crystal, symmetry, system, theory, result
Ag2InGaTe4, I-4, at 300 K, r²SCAN+rVV10, lattice component of thermal conductivity (κl) 1.5 W/(m·K); lattice contribution to thermal conductivity in the isotopically pure limit 1.5 W/(m·K); lattice thermal conductivity at a grain size of 100 nm 0.88 W/(m·K); lattice thermal diffusivity 1.2 mm²/s; isochoric volumetric heat capacity 1.27 MJ/(m³ K); heat-capacity-weighted anharmonic phonon linewidth as a percentage of frequency 4.3
MgCdSe2, "P3m1, trigonal", at 300 K, r²SCAN+rVV10, lattice component of thermal conductivity (κl) 7.6 W/(m·K); lattice contribution to thermal conductivity in the isotopically pure limit 7.8 W/(m·K); lattice thermal conductivity at a grain size of 100 nm 4.1 W/(m·K); lattice thermal diffusivity 5.3 mm²/s; isochoric volumetric heat capacity 1.43 MJ/(m³ K); heat-capacity-weighted anharmonic phonon linewidth as a percentage of frequency 1.4
Mn2SiSe4, "Pnma, orthorhombic", at 300 K, DFT-r2SCAN, a-axis lattice thermal conductivity 1.3 W/(m·K); LTC along the b-axis 1.7 W/(m·K); κph ∥ c 2.5 W/(m·K)
AlCrMoO6, "P4_2nm, tetragonal", at 600 K, r²SCAN+U, lattice component of thermal conductivity (κl) 7.6 W/(m·K); lattice contribution to thermal conductivity in the isotopically pure limit 7.7 W/(m·K); lattice thermal conductivity at a grain size of 100 nm 5.8 W/(m·K); lattice thermal diffusivity 2.0 mm²/s; isochoric volumetric heat capacity 3.76 MJ/(m³ K); heat-capacity-weighted anharmonic phonon linewidth as a percentage of frequency 3.1